Within DFT (LDA), yttrium scandium aluminum nitride (YSc2Al3N6) [C2/m] is found to have an orientationally averaged effective hole mass (harmonic average) of 0.467 m₀. Within DFT (PBEsol), titanium nickel silicide (TiNiSi) [F-43m] is found to have an orientationally averaged effective hole mass (harmonic average) of 1.142 m₀, a Hill shear modulus of 101.0 GPa, a VRH Young's modulus of 253.2 GPa, a C11 of 290.6 GPa and a C12 of 111.9 GPa. PbAs2S4 [Pnma] was studied in DFT (PBE), where its orientationally averaged effective hole mass (harmonic average) equals 0.860 m₀. Within DFT (PBE), GeZrTi2O8 [Imm2] (on the lattice of HfZrTi2O8) is found to have an orientationally averaged effective hole mass (harmonic average) of 2.337 m₀. Within DFT (PBEsol), lithium bismuth niobium oxide (Li2BiNbO6) [Fm-3m] (remark: doubtful) is found to have an orientationally averaged effective hole mass (harmonic average) of 1.541 m₀. A two-dimensional crystal of WSeTe was studied in DFT (PBE), where its orientationally averaged effective hole mass (harmonic average) equals 0.448 m₀. monoclinic hafnium oxide (-1% axial strain in the [001] direction) was studied in DFT (PBEsol) (remark: doubtful), where its orientationally averaged effective hole mass (harmonic average) equals 2.801 m₀. elpasolite CLYC was studied in DFT (PBEsol) (remark: doubtful), where its orientationally averaged effective hole mass (harmonic average) equals 1.496 m₀.